First-principles data

## amorphous SiO2 with 4.1 OH groups/nm², Mo atom (in a molecule with no bond to the surface; bonded to 6 C) of intact adsorbed Mo(CO)6, surface coverage 0.69 nm⁻²
r2SCAN on r2SCAN+rVV10 geometries results
remark: one small patch, and a learned potential made the glass; the surface is metastable, as it has a lower form
Bader charge on Mo in the ground state: 1.41 e
Bader charge of Mo with the core hole (hole charge included): 1.13 e
ΔN_Bader of the adsorbate (core-hole state minus ground state, overestimates charge transfer): 0.04

## adsorbate-free Mo(110), surface Mo atom (bonded to 10 Mo, and to N of the adsorbate; level with the adsorbate-free surface's top heavy atom) beside reacted trisilylamine (split into H7NSi3 (on Mo) and 2 × H (on Mo)), surface coverage 0.89 nm⁻²
r2SCAN on r2SCAN+rVV10 geometries results
remark: other products may be lower
Bader charge on Mo in the ground state: 0.31 e
Bader charge of Mo with the core hole (hole charge included): -0.19 e

## clean (10-10) surface of GaN, Mo atom (in ClMoO2; bonded to 2 O and Cl, and to 2 N and Ga of the surface) of the adsorbed product of the step MoO2Cl2 → MoO2Cl* + Cl*, surface coverage 1.01 nm⁻²
r2SCAN on r2SCAN+rVV10 geometries results
remark: the product may have lower forms
Bader charge on Mo in the ground state: 2.46 e

## additional molybdenum atom in the amorphous Ta50Si20N30 matrix, largest interstitial voids as initial sites, relaxed, arithmetic mean over sites
r²SCAN results
remark: a learned potential made the glass
Bader charge of Mo at its equilibrium site: 0.29 e
volume enclosed by the zero-flux surfaces around Mo at its equilibrium site: 15.3 Å^3
magnetic moment of Mo at rest: 0.0 μ_B
minimum interatomic distance to Mo at its resting site: 2.13 Å